Simulation summary

With r²SCAN, we obtain for CuCdPdO4 [#74] a nearest neighbours (Cu–O) of 1.97 Å, a nearest neighbours (Pd–O) of 2.01 Å and a nearest neighbours (Cd–O) of 2.17 Å.
Calculations on K2Ni2TeO6 [C2/m] with r²SCAN+U yield a sizes of spin moments (with spin-orbit coupling, Ni) of 1.69 μB.
Calculations on Pd8CuP2 [#12] with r²SCAN yield an absorption of a small sphere in water (400 to 700 nm) of 19 μm²/μm³ and an absorption of a small sphere in water (700 to 1350 nm) of 5.3 μm²/μm³.
Calculations on Na2CeCdO4 [#10] with r²SCAN yield a mean Bader charge (Na) of 0.87 e, a mean Bader charge (Ce) of 2.26 e, a mean Bader charge (Cd) of 1.22 e and a mean Bader charge (O) of -1.30 e.
With HSE, we obtain for La8GeTe4S3 [#166] a calculated band gap of 0.0 eV.
With r²SCAN, we obtain for Er(OH)3 [#176] a mean Bader charge (Er) of 2.27 e, a mean Bader charge (O) of -1.31 e and a mean Bader charge (H) of 0.55 e.
Calculations on double perovskite Ba2TmRuO6 with r²SCAN yield a mean Bader basin volume (Ba) of 22.1 Å³, a mean Bader basin volume (Tm) of 11.6 Å³, a mean Bader basin volume (Ru) of 9.6 Å³ and a mean Bader basin volume (O) of 12.9 Å³.
With r²SCAN, we obtain for SrGaSn [#187] a reflectance (450 nm) of 40 %, a reflectance (550 nm) of 48 %, a reflectance (633 nm) of 35 % and a reflectance (650 nm) of 33 %.